Simulation summary

* Th3Ge2 in P4/mbm: r2SCAN ρ 10.48 g cm⁻³, E_hull (compound itself excluded from the hull) -2 meV/atom, atomization energy per atom 5.86 eV per atom, density of states at the Fermi energy 0.82 per eV per atom; vs observed: density = 10.48 g/cm³ (tetragonal)
* InMo4O6 in P4/mbm: HSE06 ρ 7.42 g cm⁻³
* anatase (titanium(IV) oxide): r²SCAN+U ρ 3.86 g cm⁻³, E_hull (compound itself excluded from the hull) -151 meV/atom; vs observed: density = 3.9 g/cm³ (anatase, specific gravity)
* molybdenum in Pm-3n: r²SCAN+rVV10 ρ 10.10 g cm⁻³, atomization energy per atom 5.89 eV per atom, density of states at the Fermi energy 0.514 per eV per atom; vs observed: Mo (Im-3m): density = 10220 kg/m³, or 10.22 g/cm³ (>99% pure), cohesive energy = 6.88 eV per atom (heat of sublimation)